Computed values

| Crystal | System | Method | Remark | log10 of the rate constant for desorption in s⁻¹ at 200 °C | log10 of the rate constant for desorption in s⁻¹ at 300 °C | log10 of the rate constant for desorption in s⁻¹ at 400 °C |
|---|---|---|---|---|---|---|
| SiH3I adsorbed on Si-terminated C54-TiSi2(111) | - | detailed balance with unit sticking on r²SCAN+rVV10//rev-vdW-DF2 | the same calculation in rev-vdW-DF2 missed its lab check on binding energies; a pose with a barely broken bond is lower; some starts fell apart, so it may be short-lived | 12.1 | 12.6 | 12.9 |
| MoF<sub>3</sub> surface species on tetragonal MoSi<sub>2</sub>(110) with Mo and Si in the outermost layer | - | detailed balance with unit sticking on optB88-vdW//rev-vdW-DF2 | the same calculation in rev-vdW-DF2 missed its lab check on binding energies | -24.0 | -16.7 | -11.7 |
| SiI4 adsorbed on Si-terminated TaSi2(10-12) | - | detailed balance with unit sticking on rev-vdW-DF2 | this method missed its lab check on binding energies; some starts fell apart, so it may be short-lived | 8.9 | 10.2 | 11.1 |
| Al(CH<sub>3</sub>)F<sub>2</sub> on Mo(111) | - | detailed balance with unit sticking on RPBE//rev-vdW-DF2 | the same calculation in rev-vdW-DF2 missed its lab check on binding energies | -4.1 | -0.3 | 2.4 |
| Al(CH<sub>3</sub>CH(CH<sub>2</sub>)CH<sub>3</sub>)2Cp/NiAl(110) (Al/Ni termination) | - | detailed balance with unit sticking on optB88-vdW//rev-vdW-DF2 | the same calculation in rev-vdW-DF2 missed its lab check on binding energies; some starts fell apart, so it may be short-lived | 6.3 | 8.5 | 10.0 |
| PtF<sub>5</sub> on Pt(111) | - | detailed balance with unit sticking on r²SCAN+rVV10//rev-vdW-DF2 | the same calculation in rev-vdW-DF2 missed its lab check on binding energies | -26.5 | -18.8 | -13.4 |
| AlI adsorbed on Cu(111) | - | detailed balance with unit sticking on RPBE//rev-vdW-DF2 | the same calculation in rev-vdW-DF2 missed its lab check on binding energies | -2.5 | 0.7 | 2.9 |
| adsorbed CH<sub>3</sub> on the Si-terminated (011) facet of PtSi (axes chosen so that b < a < c) | - | detailed balance with unit sticking on optB88-vdW//rev-vdW-DF2 | the same calculation in rev-vdW-DF2 missed its lab check on binding energies | -14.3 | -9.0 | -5.3 |
| cyclo-CH(CH<sub>2</sub>CH<sub>3</sub>)CH<sub>2</sub>CH<sub>2</sub>CH<sub>2</sub>CH<sub>2</sub> adsorbed on the Co/Si-terminated CoSi<sub>2</sub>(110) surface | - | detailed balance with unit sticking on r²SCAN+rVV10//rev-vdW-DF2 | the same calculation in rev-vdW-DF2 missed its lab check on binding energies | 9.2 | 10.5 | 11.5 |
| RhCl(PF₃)₂ adsorbed on the Rh(211) surface | - | detailed balance with unit sticking on rev-vdW-DF2 | this method missed its lab check on binding energies; a bond is so stretched that an adsorbate may be little more than its pieces; some starts fell apart, so it may be short-lived | -26.8 | -19.1 | -13.7 |
| adsorbed SiH<sub>3</sub>CH<sub>3</sub> on Si-terminated tetragonal WSi<sub>2</sub>(112) | - | detailed balance with unit sticking on optB88-vdW//rev-vdW-DF2 | the same calculation in rev-vdW-DF2 missed its lab check on binding energies | 11.1 | 11.6 | 12.0 |
| AlCp adsorbed on Al/Rh-terminated RhAl(110) | - | detailed balance with unit sticking on r²SCAN+rVV10//rev-vdW-DF2 | the same calculation in rev-vdW-DF2 missed its lab check on binding energies | -21.1 | -14.6 | -10.1 |
| TaCl<sub>4</sub>(ads) on Al<sub>3</sub>Ta(110) with Al termination | - | detailed balance with unit sticking on optB88-vdW//rev-vdW-DF2 | the same calculation in rev-vdW-DF2 missed its lab check on binding energies; the program warned about an electronic state | -16.2 | -10.2 | -6.1 |
| SiO on Ni-terminated delta-Ni<sub>2</sub>Si(100) (axes b < a < c) | - | detailed balance with unit sticking on optB88-vdW//rev-vdW-DF2 | the same calculation in rev-vdW-DF2 missed its lab check on binding energies | -7.6 | -3.4 | -0.5 |
| N2H4 adsorbed on Hf/N-terminated HfN(100) | - | detailed balance with unit sticking on RPBE//rev-vdW-DF2 | the same calculation in rev-vdW-DF2 missed its lab check on binding energies; the program warned about an electronic state | 11.4 | 12.4 | 13.0 |
| PH<sub>3</sub>(ads) on CoAl(110) with Al/Co termination | - | detailed balance with unit sticking on rev-vdW-DF2 | this method missed its lab check on binding energies | -1.2 | 1.7 | 3.7 |
| Al(C<sub>2</sub>H<sub>5</sub>)<sub>2</sub>Br on Al-terminated γ-TiAl(110) | - | detailed balance with unit sticking on r²SCAN+rVV10//rev-vdW-DF2 | the same calculation in rev-vdW-DF2 missed its lab check on binding energies; some starts fell apart, so it may be short-lived; the slab's lower magnetic state isn't used | 0.8 | 3.8 | 5.9 |
| SiH2F2 adsorbed on Ir(211) | - | detailed balance with unit sticking on optB88-vdW//rev-vdW-DF2 | the same calculation in rev-vdW-DF2 missed its lab check on binding energies; some starts fell apart, so it may be short-lived | 11.5 | 12.0 | 12.3 |
| Al(dmap)(CH3)2 adsorbed on Ni(111) | dmap: 1-dimethylamino-2-propoxide | detailed balance with unit sticking on r²SCAN+rVV10//rev-vdW-DF2 | the same calculation in rev-vdW-DF2 missed its lab check on binding energies | 2.5 | 5.1 | 7.0 |
| HfCl3 adsorbed on Si-terminated HfSi(210) (axes b < c < a) | - | detailed balance with unit sticking on RPBE//rev-vdW-DF2 | the same calculation in rev-vdW-DF2 missed its lab check on binding energies | -9.4 | -4.7 | -1.5 |
| CF<sub>2</sub>CCHC(CF<sub>2</sub>)OH on Al-terminated θ-CuAl<sub>2</sub>(001) | - | detailed balance with unit sticking on RPBE//rev-vdW-DF2 | the same calculation in rev-vdW-DF2 missed its lab check on binding energies; some starts fell apart, so it may be short-lived | -0.2 | 3.4 | 5.9 |
| Ru(Me-amd)2(CO)2 adsorbed on Ru(10-15) | Me-amd: N,N'-dimethylacetamidinate | detailed balance with unit sticking on RPBE//rev-vdW-DF2 | the same calculation in rev-vdW-DF2 missed its lab check on binding energies; some starts fell apart, so it may be short-lived | 5.2 | 8.7 | 11.1 |
| SiH<sub>3</sub>F adsorbed on Ru/Si-terminated CsCl-type RuSi(110) | - | detailed balance with unit sticking on RPBE//rev-vdW-DF2 | the same calculation in rev-vdW-DF2 missed its lab check on binding energies; some starts fell apart, so it may be short-lived | 5.9 | 7.7 | 9.0 |
| atomic F adsorbed on Si/Ti-terminated Ti5Si3(0001) | - | detailed balance with unit sticking on rev-vdW-DF2 | this method missed its lab check on binding energies; the program warned about an electronic state | -53.7 | -41.8 | -33.3 |